Calculations on an F atom (in F2N; bonded to N; one of 2 alike) of reacted NF3 (split into F2N (on Si) and F (on Si)) on hydrogen-passivated Si(111) surface with one H per outermost Si atom (adsorbate coverage of 0.87 per nm²) with r²SCAN ΔSCF on r²SCAN+rVV10 geometries (remark: other products may be lower; less sure, as electrons probably drifted into a level that the hole pulls down) yield a F 1s BE (vs. E_vac of the adsorbate-free surface, one-point calibration to experiment) of 690.49 eV.
Calculations on interstitial Si in ZnInGaO4 [R3m] with r2SCAN (remark: a lower state may be missing; the spin is unsure; the guest may have taken a host atom's site) yield a number of unpaired electrons (q = +4) of 0.0.
With HSE06 on r²SCAN+rVV10 geometries, we obtain for an isolated slab with 6 metal-atom layers built from bulk ferroelectric Pca21 Hf0.5Zr0.5O2 in the (010) orientation ([001] polar axis, layer-by-layer Hf/Zr ordering, biaxial strain ε = -3%, adsorbate-free) (remark: not checked against measurements; the k-mesh can miss a band edge) an average ionization potential of the two surfaces of 8.37 eV, an electron affinity averaged over both surfaces of 3.16 eV and a calculated band gap (counting any surface states) of 5.2 eV.
With HSE06, we obtain for A15 Ta3Sb (r2SCAN-relaxed structure) a product of bulk resistivity and electron mean free path, ρ₀λ, for constant mean free path of 31.4 ×10⁻¹⁶ Ω m².
With PBEsol, we obtain for the As_i defect in β-silicon nitride [No. 176] (net charge: +2, unpaired electrons: 1) (remark: rough, as an atom is too loosely held to be harmonic) a minimum principal value of the onsite force-constant tensor Φ_ii of the arsenic atom of 1.7 eV/Å², an on-site IFC of As (intermediate axis) of 7.3 eV/Å² and a largest eigenvalue of the on-site force-constant matrix of As of 7.3 eV/Å².
With B3LYP-D4/C-PCM, we obtain for the aqueous cleavage of the Si-O bond of SiF3-OB(OH)3⁻ (a cluster model of borosilicate glass) by HF2⁻ (3 further explicit waters, etchant at 1 mol/L, associative path) (remark: this method missed its lab check; continuum solvation is poor at so high a charge) an increase in Gibbs energy at 25 °C across the pair of points setting the barrier in ωB97M-V of 33.9 kJ mol⁻¹.
With HSE06, we obtain for the Cr_i defect in 3C-silicon carbide [No. 216] (remark: a lower state may be missing; a further charge may be stable; this method missed its lab check) a lowest value of q among the stable charge states of 0.00 e.
Calculations on gaseous Mo(C6H6)⁻ (doublet, anion of: (benzene)molybdenum) with PBE0-D3(BJ)//ωB97X-D3(BJ) yield a ΔE_elec (quartet − doublet) of 0.28 eV.
With HISS, we obtain for oxygen vacancy (V_O) in amorphous gallium zinc oxide with Ga:Zn = 1:1 (per-site values, averaged) (remark: a learned potential made the glass; not checked against measurements) a lowest single-hop migration barrier of the vacancy in charge state +2 of 0.82 eV.
With r²SCAN (VASP), we obtain for thallium replacing aluminum at the intrinsic stacking fault on the (111) plane in aluminum phosphide (AlP) [No. 216] (in the q = 0 charge state) (remark: not checked against measurements; no larger than its uncertainty) a change in the fault energy per 1% of sites (of the Al sites, estimated for a dilute random solution) of 0.2 mJ/m².
Calculations on the 180° (110) domain wall of tetragonal PbTiO3 (equibiaxial strain of +1% transverse to the polar axis) with HSE06 on r²SCAN+rVV10 geometries (remark: not checked against measurements) yield a calculated band gap (of a single domain, on the supercell's k-mesh) of 2.9 eV, a calculated band gap (with the walls, on the supercell's k-mesh) of 2.9 eV, a valence band maximum relative to that of a single domain of -0.04 eV and a CBM shift with respect to the single domain of 0.00 eV.
Calculations on a surface O atom (bonded to Si, and to Al of the adsorbate; 0.3 Å below the adsorbate-free surface's top heavy atom) beside the adsorbed product of the step O-SiMe3* + [AlMe2(OiPr)]2 → O-Al2Me3(OiPr)2* + SiMe4 (earlier: SiMe3(NMe2) binds at O-H and loses NMe2 as HNMe2) on α-cristobalite SiO2(101) with 4.9 Q³ silanols/nm² (adsorbate coverage of 0.61 per nm²) with r²SCAN ΔSCF on r²SCAN+rVV10 geometries (remark: its lab check passed, but had no case like this; the product may have lower forms) yield an O 1s BE (vs. E_vac of the adsorbate-free surface, one-point calibration to experiment) of 536.79 eV, an O 1s core-level shift with respect to the substrate line of -1.18 eV, an O 1s core-level shift excluding final-state screening, relative to the same line of the substrate of -0.97 eV and an O 1s XPS shift due to final-state effects, measured from the substrate's own peak of -0.21 eV.
With PBEsol ΔSCF on r²SCAN+rVV10 geometries, we obtain for a surface Pt atom (bonded to H and 9 Pt; level with the adsorbate-free surface's top heavy atom; one of 3 alike) beside the adsorbed product of the step Ru(dmbd)(CO)3 → C9H9O3Ru* + H* (Ru(dmbd)(CO)3 dissociates at a C-H bond of one of the diene's methyls; dmbd = 2,3-dimethylbutadiene) on adsorbate-free Pt(111) (adsorbate coverage of 0.94 per nm²) (remark: its lab check passed, but had no case like this; the program warned about the relaxation's electronic state; the product may have lower forms) a Pt 4f7/2 core-electron binding energy (CEBE) from E_F on a scale anchored to one measured line of 70.86 eV and a Pt 4f7/2 core-level shift with respect to the substrate line of -0.20 eV.
Calculations on the gas-phase dissociative electron attachment e⁻ + AlMeI → AlI + CH3⁻ with ωB97M-V//ωB97X-D3(BJ) (remark: not checked against measurements) yield a reaction threshold energy from thermochemistry at 0 K of 1.35 eV.
Calculations on the Ni_Al defect in aluminum nitride (AlN) (total spin moment of 2 μB in the +1 charge state and 3 μB in the 0 charge state) with HISS (remark: this method missed its lab check) yield a (1+/0) donor level above the valence band of 0.41 eV and a (1+/0) donor level below the conduction band of 6.21 eV.
With rev-vdW-DF2, we obtain for the Zn_Mo defect 5.2 Å below the Mo(111) surface (remark: this method missed its lab check on pure metals) a substitution energy of Zn for Mo relative to bulk Zn and bulk Mo of 0.93 eV.
Calculations on GaN (wurtzite, compensated vacancies, cation sites 4.17% vacant, N sites 4.17% vacant) (Ga46N46 cell at its equilibrium lattice parameters) with r²SCAN+rVV10 (remark: not checked against measurements) yield a longitudinal sound velocity v_33^D of 7.56 km/s.
Calculations on a surface step running in the [011] direction on the (100) facet with aluminum termination of ruthenium aluminide (RuAl) [No. 221] (unreconstructed, one layer high, from the vicinal (6 -1 1) surface with terraces 12.6 Å wide, second lowest-energy edge termination in PBEsol at midway chemical potentials, whose least coordinated atom is Al with 4 neighbours, with 1 more Al atom per period than the crystal and its terraces would have, mean over the Al atoms with 9 neighbours within 3.09 Å) with PBEsol yield an outward displacement from the bulk position normal to the vicinal surface of -0.16 angstrom and an average bond length change relative to bulk of -2.2 %.
With LAK on r²SCAN geometries, we obtain for a Zn atom (bonded to 5 O; 3.12 Å from the defect) at interstitial H (charge -1; as a hydroxyl; nearest metals In at 2.7 Å, In at 2.8 Å, In at 2.9 Å, In at 3.0 Å and Zn at 3.1 Å) in amorphous InGaZnO_x (In/Ga/Zn molar ratio 3/1/1) (remark: such values missed their lab check; a learned potential made the glass; metals trap two of the electrons, and in HSE06 such forms are almost never as stable as charge +1; includes a lasting rearrangement of the glass) a ⁶⁷Zn quadrupolar coupling constant C_Q of 18.7 MHz.
Calculations on wurtzite AlN co-doped with Ca (16.7% of cation sites) and Si (16.7% of cation sites) ((0001) film, ε_xx = ε_yy = -3%, single SQS cell (Al32Ca8Si8N48), single ferroelectric domain) with r²SCAN+rVV10 (remark: not checked against measurements; functionals disagree widely) yield a piezoelectric modulus e33 of 0.47 C/m2.
Calculations on the gas-phase ion-pair formation e⁻ + MgCl(NHMe) → MgCl⁻ + NHMe⁺ (rearranged) + e⁻ with CCSD(T)//ωB97X-D3(BJ) (remark: not checked against measurements) yield a reaction threshold energy from thermochemistry at 0 K of 7.58 eV.
Calculations on the aqueous cleavage of the Si-N bond of Si(OH)2-NH in the ring Si(OH)2NH(SiH2NH)3 (a cluster model of silicon nitride) by acid hydrolysis with H3O⁺ (3 further explicit waters, etchant at 1 mol/L, associative path) with ωB97M-V/SMD//B3LYP-D4 (remark: this method missed its lab check; ωB97M-V's Si-N barriers are far below those from measured etch rates) yield a gas-phase electronic energy term in the Gibbs free energy barrier ΔG‡ at 25 °C of -110.6 kJ mol⁻¹, an implicit solvation term in ΔG‡ (25 °C) of 66.8 kJ mol⁻¹, a ZPE contribution to ΔG‡ at 25 °C of 21.9 kJ mol⁻¹, a thermal enthalpy contribution to ΔG‡ at 25 °C of -6.5 kJ mol⁻¹ and a contribution of the entropy of activation to ΔG‡ at 25 °C (−TΔS‡) of 69.6 kJ mol⁻¹.
Calculations on the gas-phase reaction Ba(OtBu)2 → Ba(OtBu) + OtBu with a collision-limit estimate on ωB97M-V//PBE0-D3(BJ) (remark: not checked against measurements) yield an upper bound on log10(k∞/s⁻¹) at 200 °C of -26.3, an upper bound on log10(k∞/s⁻¹) at 300 °C of -18.5 and an upper bound on log10(k∞/s⁻¹) at 400 °C of -13.1.
With RPBE//rev-vdW-DF2, we obtain for the reaction Al(CH3)(Cp)* → Al(Cp)* + CH3* on Al/Ni-terminated NiAl(110) a transition-state energy relative to the adsorbed reactant of 0.28 eV.